Simulation summary

r2SCAN gives ordered Ga₀.₄Al₀.₆P₀.₂Sb₀.₈ (space group R3m, No. 160) (-1% (0001) biaxial strain) a (0001) out-of-plane strain of 0.504 %.

r2SCAN predicts that Pt2AgZn (space group Pmmm) (+2% biaxial strain in the (100) plane, other dimensions held) has a computed band-gap energy of 0.00 eV.

LDA predicts that MoSn₂ (space group P6₂22, No. 180) has a formation enthalpy of 0.21 eV atom⁻¹.

r2SCAN predicts that iridium ditelluride (space group C2/m, No. 12) has a DOS near EF (about ±0.2 eV) of 0.194 states/eV per atom.

PBEsol predicts that KSbO₂ (space group R3̄m, No. 166) (remark: doubtful: the gap is so narrow that the bands may be crossed or inverted) has a computed band-gap energy of 0.14 eV.

HSEsol gives an atomically thin sheet of gallium monosulfide an electron affinity (EA) of 3.59 eV.

MS2 gives SnPb₉Si₆ (space group P3m1, No. 156) a DOS near EF (about ±0.4 eV) of 0.329 states/eV per atom.

GLLB-SC predicts that CdZnSi2O6 (space group R3) (+3% biaxial strain in the (0001) plane) has an electron effective mass m* of 0.35 m_0.